Computed values

r2SCAN+rVV10 with HSE06 band edges run on 1T-PtS2 in P-3m1, Pt vacancy (remark: further charges may be stable) finished: (2+/0) thermodynamic transition level above the valence band edge = 0.05 eV, (2+/0) thermodynamic transition level below the conduction band edge = 1.18 eV, (0/2−) thermodynamic transition level above the valence band edge = 0.87 eV, (0/2−) thermodynamic transition level below the conduction band edge = 0.35 eV
HSE run on zinc-blende BAs, magnesium hopping between interstitial positions, q = +2 finished: 3D migration barrier = 2.14 eV
HSE run on beta-Ga2O3 in C2/m, Zn on Ga's site next to interstitial Ga finished: binding energy of the complex (positive if bound) for Fermi level at the host's own trapped hole's level = 1.05 eV, binding energy of the complex (positive if bound) for EF = Ev + Eg/2 = 2.23 eV, binding energy of the complex (positive if bound) for n-type limit, EF = Ec = 0.99 eV, binding energy of the complex (positive if bound) for neutral pair from neutral constituents = 4.20 eV
r2SCAN with HSE06 band edges run on double perovskite NbDySr2O6, substitutional nitrogen on the oxygen site (N_O), reduced coordinates (0.35, 0.23, 0.05), position 4e finished: emission linewidth at 300 K for electron capture by the 0 charge state = 0.71 eV